Formula & Space group & Functional & Remark & ΔE$_{mix}$ vs. Ama2 RbAlS$_2$ and Ama2 KAlS$_2$ [meV atom⁻¹] \\
\hline
Al$_2$RbKS$_4$ & Pm, monoclinic & r²SCAN & doubtful: the cell and its end members may not have kept one structure & 0.573 \\